Simulation summary

rev-vdW-DF2 run on reaction MoO₂(C₂H₅)F* + H* → MoO₂F* + C₂H₆* on the Mo(110) surface (remark: this method puts whole depositions too far uphill) finished: reaction energy (each species adsorbed separately) = 0.25 eV
RPBE//rev-vdW-DF2 run on the reaction SiFN(CH3)2* → SiN(CH3)2* + F* on Si-terminated C54-TiSi2(111) (remark: not checked against measurements) finished: reaction energy (each species adsorbed separately) = 0.28 eV